{"formula": "amorphous In-Ga-Zn oxide (In:Ga:Zn = 2:3:1)", "case": "Ga atom (bonded to 4 O; 3.65 Å from the defect) at an O vacancy (charge +2; the missing O was bonded to 2 Ga and 1 Zn; nearest metals Zn at 2.2 Å, In at 2.5 Å, Ga at 2.7 Å, Ga at 3.0 Å and Zn at 3.2 Å)", "xc": "DFT (r2SCAN)", "remark": "not checked against measurements; a learned potential made the glass; without the cell's charged background, about 0.2 eV higher per unit of positive charge; with the core hole its sign may differ", "ΔEB(Ga 1s, initial state) with respect to the pristine-film Ga average [eV]": 0.32, "defect-induced initial-state shift in the Ga 1s binding energy of the same atom [eV]": 0.07}
{"formula": "HBr* + * → Br* + H* on Hf/N-terminated HfN(100), with * a surface site", "xc": "RPBE//rev-vdW-DF2", "remark": "probably too high; no saddle, as the path falls straight to the products; a reactant or product has no intact minimum", "energy of the highest point on the proposed path relative to the gas-phase reactant [eV]": -0.06}
{"formula": "polar o-ZrO2 with 6.25% of the cations replaced by Er and 1.56% of the O sites left vacant as compensation", "case": "(111) film at 0% biaxial strain, one quasi-random Zr30Er2O63 cell, uniform polarization reversal through the tetragonal structure", "xc": "DFT (LDA)", "remark": "not checked against measurements", "polarisation switching barrier [meV per formula unit]": 27.8, "end-point energy difference of the switching path (final minus initial) at fixed dopant arrangement [meV per formula unit]": 11.1, "ferroelectric polarization Ps along c, half of the total reversal 2P_s [μC/cm²]": 50.7}
{"formula": "ligand-exchange pathway from Al(CH3)2Cl + TiCl4 to Al(CH3)Cl2 + Ti(CH3)Cl3 in the gas phase", "xc": "ωB97X-D3(BJ)", "entropy of activation at 298 K and 1 bar from the separated reactants, singlet pathway [J/(mol K)]": -168.0, "zero-point vibrational energy contribution to the TS enthalpy relative to the separated reactants, singlet path [kJ/mol]": 3.2}